Computed values

Q: What does LDA give for Ru$_3$Ta$_8$Zn in P4/mmm, No. 123 (at p = 8 GPa)?
A: The density of states N(E) averaged over approximately E$_F$ ± 0.4 eV is 0.729 states/eV per atom.

Task: estimate the PBEsol result for Al$_4$As$_3$Ga$_2$N$_3$ in P3m1, No. 156 (+1.6% strain applied along the [1$\bar{1}$00] axis).
Answer: density of states N(E) averaged over approximately E$_F$ ± 0.4 eV 0.101 states/eV per atom, energy relative to the unstrained structure 1.320 meV atom⁻¹ and uniaxial stress (tension positive) 1.693 GPa